formula	case	theory	remark	result
EtOH adsorbed on Si0.5Ge0.5(100)-(2×1), with one H on each dimer atom	molecularly adsorbed at 0.82 per nm²	ωB97M-V//r²SCAN+rVV10	not checked against measurements; one random arrangement of the alloy	E_slab+ads − E_slab − E_ads,free -0.41 eV
atomic Cl adsorbed on Si-terminated CoSi2(111) precovered with 8.1 Cl per nm²	periodic surface cell of 1.12 square nanometres	RPBE//rev-vdW-DF2	the same calculation in rev-vdW-DF2 missed its lab check on clean surfaces; the surface itself rearranges	chemisorption or physisorption energy (negative if bound) -0.82 eV; adsorption energy relative to that on the clean surface (positive = destabilized) 1.93 eV
cyclo[CH2CH2CH2CH2CH2CH2CH2CH2] adsorbed on Si-terminated IrSi(011) (axes b < a < c)	-	optB88-vdW//rev-vdW-DF2	the same calculation in rev-vdW-DF2 missed its lab check	chemisorption or physisorption energy (negative if bound) -0.77 eV; formation energy relative to CH4(g) and H2(g) 4.69 eV
BMe3 adsorbed on Si(100)-(2×1), with one OH and one H on each dimer, and every OH on the same side of the row	molecularly adsorbed at 0.85 per nm²	rev-vdW-DF2//r²SCAN+rVV10	not checked against measurements	E_slab+ads − E_slab − E_ads,free -0.48 eV
HNEt2 adsorbed on α-quartz SiO2(0001) with 9.7 geminal silanols per nm²	molecularly adsorbed at 0.70 per nm²	rev-vdW-DF2//r²SCAN+rVV10	the same calculation in r2SCAN+rVV10 missed its lab check; at best metastable, as a reacted form is lower in r2SCAN+rVV10	E_slab+ads − E_slab − E_ads,free -0.77 eV
HCN adsorbed on Si-terminated NiSi2(111)	-	optB88-vdW//rev-vdW-DF2	the same calculation in rev-vdW-DF2 missed its lab check	chemisorption or physisorption energy (negative if bound) -0.86 eV; ΔE_form with CH4, NH3 and H2 gases as the energy reference 2.23 eV
HCl* on bixbyite In2O3(111) fluorinated with 3.4 bridging F per nm²	molecularly adsorbed at 0.56 per nm²	RPA@PBEsol//r²SCAN+rVV10	not checked against measurements; at best metastable, as a reacted form is lower in r2SCAN+rVV10	E_slab+ads − E_slab − E_ads,free -0.12 eV
atomic Cl adsorbed on Al-terminated θ-CuAl2(001) precovered with 6.8 CH3 per nm²	periodic surface cell of 1.46 square nanometres	RPBE//rev-vdW-DF2	the same calculation in rev-vdW-DF2 missed its lab check on clean surfaces; the surface itself rearranges	chemisorption or physisorption energy (negative if bound) -2.81 eV; adsorption energy relative to that on the clean surface (positive = destabilized) 0.77 eV
TiCl4 on clean Au(111)	molecularly adsorbed at 0.86 per nm²	vdW-DF2	the same calculation in r2SCAN+rVV10 missed its lab check; the real surface's reconstruction is left out	E_slab+ads − E_slab − E_ads,free -0.45 eV
SiH3(NMe2) adsorbed on a free monolayer of MoS2	molecularly adsorbed at 0.72 per nm²	RPA@PBEsol//r²SCAN+rVV10	not checked against measurements	E_slab+ads − E_slab − E_ads,free -0.35 eV
acetylacetone (enol) adsorbed on bare bixbyite Y2O3(111)	coverage 0.52 per nm², intact	RPBE-D3//r²SCAN+rVV10	at best metastable, as a reacted form is lower in r2SCAN+rVV10	E_slab+ads − E_slab − E_ads,free -1.58 eV
EtOH adsorbed on hydroxylated α-Al2O3(0001), with 15.3 bridging OH per nm²	molecularly adsorbed at 0.73 per nm²	r²SCAN+rVV10	not checked against measurements	E_slab+ads − E_slab − E_ads,free -0.78 eV